According to HSE06-D3(BJ)//r²SCAN+rVV10, the etch step (*Si)GeCl3 + HCl(g) → *SiH + GeCl4(g) (HCl breaking the last Ge-Si back bond) on Si(111), with one H on each top Si atom (1.15 nm² cell) (remark: its k-points omit Γ, so the gap may be too wide) has a theoretical E$_g$ of the thin slab before reaction, surface states included of 1.85 eV, a vacuum-aligned HOMO level of the starting slab of -5.97 eV, a vacuum-aligned LUMO level of the starting slab of -4.12 eV, a theoretical band gap of the thin slab at the transition state, including surface states of 1.60 eV, a theoretical E$_g$ (thin slab with surface states, after the step, any gaseous product desorbed) of 1.85 eV and a slab HOMO energy vs. vacuum after reaction, with any gas-phase product removed of -5.27 eV.
At the HSE06-D3(BJ)//r²SCAN+rVV10 level, the etch step (*O)2SiF2 + HF(g) + NH3(g) → (*O)SiF3 + *OH + NH3(g) (HF breaking the Si-O back bond, with NH3 as the proton's relay) on amorphous SiO2 with 4.1 F per nm² (at the Si that starts bonded to F at 1.56, F at 1.58, O at 1.60 and O at 1.61 Å, whose 1.61 Å bond breaks, 1.45 nm² cell) (remark: one edge is a state of the slab's back; one patch of a glass that a learned potential made; one site of one small amorphous model; the saddle covers only a later part of the step; the surface is metastable, as it has a lower form) shows a theoretical band gap of the thin slab at the transition state, including surface states of 7.27 eV.
At the HSE06-D3(BJ)//r²SCAN+rVV10 level, the etch step (*N)2(*NH)SiF + HCl(g) → (*N)2SiClF···*NH2 (HCl adding across the Si-N back bond (to *NH)) on OH/NH-terminated β-Si$_3$N$_4$(0001) (6.0 OH/nm², 6.0 NH/nm²) (cell area 1.50 nm²) (remark: one edge is a state of the slab's back; the surface is metastable, as it has a lower form) shows a theoretical E$_g$ of the thin slab before reaction, surface states included of 4.99 eV, a vacuum-aligned HOMO level of the starting slab of -7.22 eV, a vacuum-aligned LUMO level of the starting slab of -2.22 eV and a theoretical band gap of the thin slab with adsorbed products, including surface states of 5.00 eV.